Relaxed structures from a DFT study of B on Al's site in InAl3P4 (P-43m)

They can include metastable forms and reference structures, such as a clean host or a free molecule. Learned potentials proposed many of the starting structures, and made any amorphous part.

A periodic cell (Al17BIn6P24), relaxed in r2SCAN with forces of up to 0.18 eV/Å left:
48
Lattice="-5.5794 -5.5794 5.5794 -5.5794 5.5794 5.5794 -5.5794 0 -11.1589" pbc="T T T"
Al -8.287 0.072 -8.384
P -6.843 1.638 -7.2
In -5.593 0.06 -5.636
Al -8.294 2.816 -5.625
In -11.152 -5.52 -5.525
Al -8.447 -2.765 -5.534
In -11.154 -0.061 -5.531
P -7.034 -1.426 -4.163
P -9.676 1.47 -4.166
P -9.901 -3.943 -3.96
P -12.415 -1.618 -3.952
B -11.162 -2.784 -2.787
Al -13.869 -0.063 -2.764
Al -8.451 -0.063 -2.816
Al -2.791 0.01 -2.79
Al -11.159 2.783 -2.79
Al -5.616 2.79 -2.758
P -9.905 -1.616 -1.625
P -7.037 -4.114 -1.464
P -4.123 -1.467 -1.468
P -7.088 1.4 -1.462
P -15.286 -1.425 -1.416
P -12.645 1.471 -1.414
P -9.711 4.121 -1.447
Al -8.45 -2.8 -0.067
In -11.168 -0.058 -0.049
In -5.577 -0.003 0
Al -8.373 2.773 0.005
P -7.063 -1.483 1.407
P -9.71 1.406 1.43
P -9.729 -4.11 1.465
P -12.653 -1.406 1.491
P -4.124 1.466 1.464
P -7.037 4.112 1.468
Al -5.547 -2.788 2.757
Al -8.371 -0.034 2.79
Al -14.034 0.073 2.804
Al -11.161 2.786 2.752
Al -5.578 2.786 2.829
P -7.013 -4.108 4.114
P -4.087 -1.407 4.089
P -7.031 1.405 4.15
P -9.679 -1.485 4.172
Al -8.292 -2.799 5.646
In -11.162 -0.002 5.581
Al -8.368 2.773 5.574
P -9.652 1.402 7.043
P -7.03 4.12 7.027

A periodic cell (Al17BIn6P24, charge +2), relaxed in r2SCAN with forces of up to 0.17 eV/Å left:
48
Lattice="-5.5794 -5.5794 5.5794 -5.5794 5.5794 5.5794 -5.5794 0 -11.1589" pbc="T T T"
P -7.046 -1.454 -9.642
Al -8.362 0.075 -8.365
P -6.953 1.621 -7.167
In -5.559 0.095 -5.672
Al -8.36 2.795 -5.597
Al -8.407 -2.659 -5.543
In -11.189 -0.069 -5.524
P -6.947 -1.405 -4.192
P -9.716 1.452 -4.157
P -12.538 -1.583 -3.976
P -9.755 -3.6 -3.612
Al -8.391 -0.05 -2.911
B -11.459 -2.77 -2.783
Al -13.926 -0.031 -2.775
Al -2.789 0.01 -2.808
Al -11.129 2.794 -2.772
Al -5.598 2.766 -2.755
P -9.735 -1.985 -2.001
P -6.936 -4.132 -1.452
P -4.086 -1.446 -1.451
P -7.089 1.383 -1.481
P -15.274 -1.448 -1.437
P -12.662 1.48 -1.436
P -9.694 4.124 -1.441
Al -8.38 -2.886 -0.057
In -5.589 -0.016 -0.018
Al -8.334 2.787 -0.018
In -11.352 0.178 0.205
P -7.068 -1.482 1.39
P -9.719 -4.109 1.451
P -12.678 -1.45 1.501
P -9.631 1.434 1.454
P -4.155 1.448 1.453
P -7.029 4.122 1.463
Al -5.558 -2.776 2.742
Al -8.35 -0.06 2.805
Al -11.106 2.82 2.771
Al -5.606 2.76 2.806
Al -13.976 0.066 2.903
P -7.036 -4.058 4.118
P -9.689 -1.49 4.15
P -4.126 -1.409 4.102
P -7.037 1.403 4.158
In -5.781 5.437 5.433
Al -8.368 -2.795 5.644
In -11.111 -0.03 5.604
Al -8.366 2.766 5.58
P -9.668 1.429 7.05

A periodic cell (Al17BIn6P24, charge -2), relaxed in r2SCAN with forces of up to 0.12 eV/Å left:
48
Lattice="-5.5794 -5.5794 5.5794 -5.5794 5.5794 5.5794 -5.5794 0 -11.1589" pbc="T T T"
Al -8.275 0.086 -8.375
P -6.761 1.577 -7.164
P -9.666 -1.372 -7.031
Al -8.27 2.784 -5.659
In -5.608 0.004 -5.574
In -11.126 -5.499 -5.521
Al -8.454 -2.805 -5.516
P -9.662 1.444 -4.184
P -7.054 -1.493 -4.111
P -12.595 4.132 -4.125
P -12.583 -1.486 -4.046
P -9.8 -4.047 -3.896
Al -8.467 -0.076 -2.79
Al -2.763 0.01 -2.76
Al -11.138 2.749 -2.785
Al -5.62 2.755 -2.809
B -10.714 -3.225 -2.381
P -9.802 -1.71 -1.539
P -4.126 -1.453 -1.46
P -7.081 1.401 -1.475
P -7.014 -4.141 -1.44
P -15.277 -1.407 -1.433
P -12.673 1.457 -1.434
P -9.705 4.098 -1.434
In -11.154 -0.068 -0.114
Al -8.404 -2.845 -0.018
In -5.577 0.008 0.016
Al -8.379 2.756 0.001
P -12.619 -1.453 1.448
P -7.059 -1.447 1.449
P -9.736 1.407 1.417
P -9.709 -4.154 1.48
P -4.106 1.485 1.451
P -7.033 4.118 1.465
Al -5.565 -2.723 2.805
Al -13.972 0.021 2.823
Al -8.387 -0.003 2.788
Al -11.168 2.759 2.776
Al -5.561 2.816 2.816
P -7.023 -4.077 4.149
P -9.727 -1.469 4.11
P -7.048 1.47 4.112
Al -8.341 -2.679 5.619
In -11.141 -0.011 5.593
In -5.661 -0.029 5.616
Al -8.367 2.812 5.579
P -9.722 1.495 7.034
Al -8.366 -0.007 8.301

A periodic cell (Al35BIn12P48), relaxed in r2SCAN:
96
Lattice="5.5794 11.1589 5.5794 5.5794 5.5794 -11.1589 -5.5794 11.1589 -5.5794" pbc="T T T"
P 1.269 18.367 -15.115
Al 0.001 13.947 -13.949
Al 2.717 16.799 -13.932
P 1.447 15.282 -12.608
P 4.113 18.207 -12.623
P 4.067 23.735 -12.63
In 0.01 11.173 -11.154
Al 2.791 13.948 -11.153
Al -2.778 13.964 -11.164
In -0.001 16.803 -11.209
In 5.573 16.756 -11.162
Al 2.721 19.521 -11.217
In 5.569 22.333 -11.159
In 5.581 5.65 -11.106
Al 2.861 8.368 -11.098
In 5.574 11.124 -11.107
P 1.499 12.583 -9.677
P 7.032 12.631 -9.702
P -1.43 15.31 -9.731
P 4.122 15.294 -9.705
P 1.456 18.202 -9.697
P 4.094 20.854 -9.743
P 4.317 9.553 -9.539
Al 2.871 5.645 -8.388
Al 0.004 8.383 -8.364
B 5.581 8.379 -8.366
Al 8.291 11.1 -8.389
Al -2.8 11.16 -8.354
Al 0.003 13.945 -8.358
Al 5.581 13.965 -8.369
Al 2.788 16.743 -8.365
Al 8.366 16.748 -8.37
Al 5.583 19.543 -8.369
Al 2.793 22.313 -8.381
Al 2.862 11.104 -8.346
P 4.313 7.211 -7.202
P 6.843 9.552 -7.194
P 1.453 9.717 -7.027
P -1.507 12.641 -7.001
P 4.123 12.638 -7.037
P 1.45 15.293 -7.023
P 7.038 15.295 -7.031
P 4.116 18.217 -7.036
P 1.457 20.873 -7.032
P 7.07 20.861 -6.997
P 4.12 23.774 -7.042
In 0.017 5.595 -5.592
Al -2.795 8.386 -5.572
Al 2.863 8.399 -5.639
In 5.584 11.127 -5.636
In -0.009 11.179 -5.575
Al 8.37 13.947 -5.585
Al 2.794 13.963 -5.57
In -0.009 16.76 -5.574
In 5.588 16.765 -5.582
Al 2.784 19.541 -5.566
Al -2.863 13.975 -5.52
P 1.499 7.066 -4.169
P 7.038 12.593 -4.154
P -1.494 9.749 -4.111
P 4.138 9.717 -4.124
P 1.458 12.629 -4.119
P -1.461 15.29 -4.125
P 4.138 15.303 -4.124
P 9.714 15.283 -4.134
P 1.45 18.211 -4.102
P 7.047 18.211 -4.114
P 4.125 20.877 -4.118
Al 0.006 2.8 -2.794
Al -2.78 5.579 -2.78
Al 2.794 5.588 -2.804
Al 0.005 8.386 -2.802
Al 5.583 8.378 -2.786
Al 2.802 11.175 -2.794
Al -0.005 13.959 -2.79
Al 5.615 13.969 -2.807
Al 2.791 16.745 -2.784
Al -0.032 19.529 -2.769
P 1.452 4.142 -1.461
P 4.113 7.05 -1.464
P 1.457 9.724 -1.462
P 4.14 12.643 -1.467
P 1.45 15.293 -1.453
P 7.089 15.331 -1.475
P 4.12 18.213 -1.455
P -1.441 7.025 -1.44
P 1.426 20.888 -1.421
Al 2.785 8.381 -0.003
In 5.582 11.177 0.002
Al 2.799 13.965 -0.005
P 4.138 15.299 1.447
P 4.12 9.716 1.453
P 1.461 12.633 1.452
P 7.049 12.629 1.457
P 1.463 18.195 1.461
P 4.124 12.63 4.115

A periodic cell (Al17BIn6P24), relaxed in HSE06:
48
Lattice="-5.5794 -5.5794 5.5794 -5.5794 5.5794 5.5794 -5.5794 0 -11.1589" pbc="T T T"
Al -8.296 0.07 -8.38
P -6.846 1.637 -7.199
P -9.67 -1.414 -7.063
In -5.593 0.057 -5.635
Al -8.303 2.811 -5.621
In -11.144 -5.522 -5.526
Al -8.439 -2.77 -5.536
In -11.149 -0.059 -5.53
P -7.038 -1.426 -4.162
P -9.679 1.465 -4.157
P -9.895 -3.944 -3.958
P -12.423 -1.612 -3.955
B -11.163 -2.78 -2.789
Al -13.88 -0.056 -2.768
Al -8.443 -0.058 -2.811
Al -2.792 0.009 -2.789
Al -11.161 2.79 -2.789
Al -5.609 2.787 -2.764
P -9.9 -1.615 -1.624
P -7.039 -4.119 -1.46
P -4.122 -1.469 -1.466
P -7.084 1.41 -1.459
P -15.283 -1.428 -1.419
P -12.642 1.464 -1.42
P -9.709 4.127 -1.449
Al -8.442 -2.796 -0.062
In -11.169 -0.058 -0.049
In -5.581 -0.006 -0.006
Al -8.379 2.774 0.007
P -7.058 -1.478 1.413
P -1.45 -1.45 1.448
P -9.716 1.408 1.433
P -9.725 -4.115 1.457
P -12.648 -1.414 1.482
P -4.125 1.459 1.46
P -7.039 4.113 1.466
Al -5.553 -2.792 2.765
Al -8.37 -0.028 2.789
Al -14.024 0.069 2.799
Al -11.167 2.788 2.756
Al -5.576 2.786 2.823
P -7.017 -4.116 4.123
P -9.68 -1.479 4.166
P -7.025 1.406 4.151
Al -8.3 -2.798 5.643
In -11.16 -0.006 5.581
Al -8.362 2.774 5.575
P -9.661 1.41 7.037

A periodic cell (Al17BIn6P24, charge +2), relaxed in HSE06 with forces of up to 0.18 eV/Å left:
48
Lattice="-5.5794 -5.5794 5.5794 -5.5794 5.5794 5.5794 -5.5794 0 -11.1589" pbc="T T T"
P -7.058 -1.462 -9.629
Al -8.365 0.086 -8.366
P -6.947 1.619 -7.166
In -5.549 0.106 -5.672
Al -8.354 2.795 -5.602
Al -8.413 -2.653 -5.538
In -11.181 -0.071 -5.522
P -6.939 -1.402 -4.201
P -9.709 1.453 -4.162
P -12.529 -1.582 -3.978
P -9.74 -3.59 -3.599
Al -8.391 -0.055 -2.922
B -11.45 -2.767 -2.78
Al -13.918 -0.033 -2.777
Al -2.789 0.009 -2.805
Al -11.122 2.791 -2.778
Al -5.599 2.766 -2.747
P -9.723 -1.985 -2
P -6.939 -4.136 -1.454
P -4.091 -1.449 -1.452
P -7.097 1.378 -1.489
P -15.272 -1.45 -1.441
P -12.672 1.501 -1.443
P -9.698 4.122 -1.437
Al -8.382 -2.893 -0.057
In -5.596 -0.017 -0.023
Al -8.329 2.787 -0.021
In -11.383 0.209 0.227
P -7.073 -1.488 1.387
P -4.164 1.449 1.447
P -9.716 -4.105 1.462
P -12.683 -1.454 1.51
P -9.624 1.437 1.456
P -7.028 4.119 1.467
Al -5.555 -2.773 2.737
Al -8.347 -0.063 2.808
Al -11.108 2.818 2.769
Al -5.608 2.756 2.808
Al -13.984 0.065 2.905
P -7.035 -4.053 4.112
P -4.122 -1.408 4.096
P -9.686 -1.494 4.154
P -7.036 1.398 4.162
In -5.809 5.408 5.412
Al -8.362 -2.798 5.649
In -11.111 -0.031 5.605
Al -8.366 2.765 5.579
P -9.662 1.427 7.052

A periodic cell (Al17BIn6P24, charge -2), relaxed in HSE06 with forces of up to 0.12 eV/Å left:
48
Lattice="-5.5794 -5.5794 5.5794 -5.5794 5.5794 5.5794 -5.5794 0 -11.1589" pbc="T T T"
Al -8.273 0.084 -8.379
P -6.761 1.567 -7.163
P -9.657 -1.369 -7.019
Al -8.265 2.776 -5.66
In -5.601 0.011 -5.574
In -11.138 -5.5 -5.522
Al -8.45 -2.811 -5.509
P -9.67 1.436 -4.199
P -7.053 -1.484 -4.111
P -12.587 4.119 -4.116
P -12.578 -1.487 -4.039
P -9.805 -4.051 -3.902
Al -8.475 -0.074 -2.792
Al -2.751 0.007 -2.756
Al -11.134 2.733 -2.779
Al -5.636 2.753 -2.82
B -10.71 -3.238 -2.375
P -9.809 -1.71 -1.542
P -4.131 -1.452 -1.464
P -7.072 1.385 -1.47
P -7.005 -4.146 -1.434
P -15.268 -1.401 -1.423
P -12.686 1.449 -1.441
P -9.71 4.103 -1.435
In -11.156 -0.062 -0.121
Al -8.413 -2.854 -0.022
In -5.569 0.003 0.032
Al -8.383 2.747 -0.009
P -7.073 -1.451 1.448
P -12.624 -1.442 1.439
P -9.731 1.399 1.419
P -9.707 -4.159 1.492
P -4.094 1.502 1.451
P -7.037 4.112 1.451
Al -5.567 -2.704 2.813
Al -13.974 0.029 2.825
Al -8.382 -0.002 2.802
Al -11.17 2.756 2.77
Al -5.553 2.832 2.813
P -7.026 -4.062 4.15
P -9.738 -1.481 4.096
P -7.039 1.488 4.108
Al -8.336 -2.657 5.619
In -11.126 -0.013 5.599
In -5.67 -0.035 5.609
Al -8.368 2.817 5.58
P -9.726 1.513 7.046
Al -8.371 -0.01 8.287

A periodic cell (Al17BIn6P24), relaxed in DD-RSH-CAM:
48
Lattice="-5.5794 -5.5794 5.5794 -5.5794 5.5794 5.5794 -5.5794 0 -11.1589" pbc="T T T"
Al -8.294 0.071 -8.38
P -6.846 1.638 -7.2
P -9.666 -1.415 -7.066
In -5.593 0.055 -5.635
Al -8.301 2.812 -5.622
In -11.144 -5.524 -5.528
Al -8.441 -2.769 -5.535
In -11.149 -0.059 -5.532
P -7.041 -1.428 -4.159
P -9.677 1.467 -4.156
P -9.896 -3.943 -3.957
P -12.423 -1.613 -3.953
B -11.164 -2.78 -2.789
Al -13.879 -0.056 -2.768
Al -8.445 -0.058 -2.811
Al -2.792 0.009 -2.789
Al -11.161 2.79 -2.79
Al -5.61 2.787 -2.763
P -9.899 -1.616 -1.625
P -7.041 -4.117 -1.461
P -4.119 -1.471 -1.468
P -7.087 1.411 -1.46
P -9.706 4.123 -1.451
P -15.279 -1.431 -1.423
P -12.644 1.466 -1.42
Al -8.443 -2.796 -0.063
In -11.169 -0.058 -0.048
In -5.58 -0.006 -0.007
Al -8.378 2.774 0.007
P -7.061 -1.479 1.414
P -1.453 -1.452 1.45
P -9.714 1.41 1.435
P -9.724 -4.113 1.459
P -12.651 -1.414 1.486
P -4.123 1.462 1.462
P -7.041 4.112 1.468
Al -5.553 -2.792 2.764
Al -8.37 -0.028 2.789
Al -14.026 0.07 2.8
Al -11.167 2.787 2.756
Al -5.577 2.786 2.823
P -7.018 -4.114 4.122
P -7.028 1.409 4.149
P -9.677 -1.482 4.164
Al -8.299 -2.798 5.644
In -11.16 -0.007 5.581
Al -8.363 2.774 5.575
P -9.658 1.411 7.039

A periodic cell (Al17BIn6P24, charge +2), relaxed in DD-RSH-CAM with forces of up to 0.12 eV/Å left:
48
Lattice="-5.5794 -5.5794 5.5794 -5.5794 5.5794 5.5794 -5.5794 0 -11.1589" pbc="T T T"
P -7.058 -1.464 -9.626
Al -8.364 0.087 -8.367
P -6.951 1.621 -7.166
In -5.55 0.105 -5.671
Al -8.353 2.798 -5.6
Al -8.413 -2.655 -5.538
In -11.181 -0.071 -5.523
P -6.942 -1.404 -4.197
P -9.706 1.455 -4.161
P -12.533 -1.582 -3.978
P -9.747 -3.591 -3.601
Al -8.394 -0.057 -2.92
B -11.457 -2.768 -2.781
Al -13.918 -0.032 -2.775
Al -2.788 0.01 -2.804
Al -11.121 2.791 -2.778
Al -5.6 2.766 -2.747
P -9.728 -1.988 -2.003
P -6.94 -4.133 -1.455
P -4.088 -1.451 -1.454
P -7.1 1.38 -1.492
P -15.269 -1.45 -1.441
P -12.673 1.503 -1.444
P -9.694 4.121 -1.439
Al -8.385 -2.891 -0.059
In -5.596 -0.016 -0.023
Al -8.329 2.786 -0.022
In -11.372 0.197 0.215
P -7.074 -1.489 1.388
P -4.163 1.451 1.449
P -9.714 -4.103 1.464
P -12.683 -1.455 1.512
P -9.621 1.437 1.456
P -7.032 4.117 1.469
Al -5.554 -2.773 2.737
Al -8.347 -0.064 2.807
Al -11.106 2.817 2.769
Al -5.608 2.757 2.81
Al -13.985 0.066 2.903
P -7.035 -4.051 4.111
P -4.118 -1.41 4.093
P -9.683 -1.497 4.152
P -7.038 1.4 4.16
In -5.799 5.418 5.423
Al -8.362 -2.798 5.649
In -11.111 -0.032 5.606
Al -8.365 2.766 5.579
P -9.659 1.429 7.054

A periodic cell (Al17BIn6P24, charge -2), relaxed in DD-RSH-CAM with forces of up to 0.11 eV/Å left:
48
Lattice="-5.5794 -5.5794 5.5794 -5.5794 5.5794 5.5794 -5.5794 0 -11.1589" pbc="T T T"
Al -8.275 0.084 -8.383
P -6.768 1.571 -7.169
P -9.653 -1.37 -7.021
Al -8.266 2.776 -5.659
In -5.6 0.014 -5.575
In -11.14 -5.503 -5.525
Al -8.451 -2.811 -5.509
P -9.668 1.434 -4.199
P -7.054 -1.482 -4.112
P -12.587 4.116 -4.112
P -12.575 -1.494 -4.03
P -9.805 -4.052 -3.901
Al -8.475 -0.074 -2.791
Al -2.75 0.007 -2.755
Al -11.133 2.73 -2.778
Al -5.637 2.753 -2.82
B -10.713 -3.237 -2.377
P -9.809 -1.712 -1.542
P -4.129 -1.454 -1.468
P -7.073 1.385 -1.472
P -7.005 -4.145 -1.435
P -15.264 -1.403 -1.426
P -12.689 1.451 -1.443
P -9.709 4.1 -1.436
In -11.155 -0.058 -0.121
Al -8.412 -2.856 -0.021
In -5.567 0.002 0.033
Al -8.382 2.746 -0.009
P -7.077 -1.452 1.449
P -12.626 -1.441 1.44
P -9.728 1.401 1.422
P -9.705 -4.157 1.496
P -4.093 1.507 1.452
P -7.04 4.11 1.453
Al -5.568 -2.702 2.812
Al -13.973 0.028 2.828
Al -8.381 -0.002 2.804
Al -11.171 2.757 2.769
Al -5.554 2.833 2.814
P -7.028 -4.058 4.149
P -9.736 -1.484 4.093
P -7.041 1.491 4.108
Al -8.335 -2.654 5.62
In -11.124 -0.015 5.6
In -5.671 -0.037 5.609
Al -8.368 2.819 5.581
P -9.724 1.517 7.048
Al -8.371 -0.01 8.286
